When SnMnCuS4 (Imma, No. 74) is calculated with r2SCAN, the logarithmic volume derivative of the magnetic moment is 0.55 and the bulk modulus B is 80.6 GPa.

We ran r2SCAN on Ga2Co5Sm2 (R-3m, No. 166) (remark: 4f moments left out) and found that its logarithmic volume derivative of the magnetic moment is 1.35 and its bulk modulus B is 115 GPa.

We ran r²SCAN+U on NiCu3F6 (P-1, No. 2) and found that its logarithmic volume derivative of the magnetic moment is -0.02 and its bulk modulus B is 23.9 GPa.

When filled skutterudite Ru4EuP12 is calculated with r2SCAN, the logarithmic volume derivative of the magnetic moment is 0.10 and the bulk modulus B is 170 GPa.

We ran r2SCAN on Ti3Mn2Au (P4/mmm) and found that its logarithmic volume derivative of the magnetic moment is 2.34 and its bulk modulus B is 91.3 GPa.

When Ir2FeSr6O12 (C2/m, No. 12) is calculated with r²SCAN+U, the logarithmic volume derivative of the magnetic moment is 0.03 and the bulk modulus B is 139 GPa.

We ran r2SCAN on GaIrNiCo (F-43m, No. 216) and found that its logarithmic volume derivative of the magnetic moment is 0.88 and its bulk modulus B is 210 GPa.

When Ga5ZrSc4 (P4/mmm, No. 123) is calculated with r2SCAN, the logarithmic volume derivative of the magnetic moment is 0.80 and the bulk modulus B is 88.9 GPa.

We ran r2SCAN on In3Sc2Y (P4/mmm, No. 123) and found that its logarithmic volume derivative of the magnetic moment is 2.04 and its bulk modulus B is 67.3 GPa.

We ran r2SCAN on Co2TbGe2 (I4/mmm, No. 139) (remark: 4f moments left out) and found that its logarithmic volume derivative of the magnetic moment is 3.49 and its bulk modulus B is 123 GPa.

We ran r2SCAN on Au31Mn9 (P4/m, No. 83) and found that its logarithmic volume derivative of the magnetic moment is 0.26 and its bulk modulus B is 141 GPa.

We ran r2SCAN on RhMn3Se6 (R3, No. 146) and found that its logarithmic volume derivative of the magnetic moment is 0.59 and its bulk modulus B is 76.2 GPa.

We ran r2SCAN on Ir6CoMn (P4/mmm, No. 123) and found that its logarithmic volume derivative of the magnetic moment is 1.37 and its bulk modulus B is 298 GPa.

We ran r2SCAN on Fe2Sc (Fd-3m, No. 227) and found that its logarithmic volume derivative of the magnetic moment is 0.94 and its bulk modulus B is 112 GPa.

We ran r2SCAN on Fe4Ti3Si4 (Immm, No. 71) and found that its logarithmic volume derivative of the magnetic moment is 1.77 and its bulk modulus B is 151 GPa.

We ran r2SCAN on AgPd4V (Pmmm, No. 47) and found that its logarithmic volume derivative of the magnetic moment is 2.12 and its bulk modulus B is 163 GPa.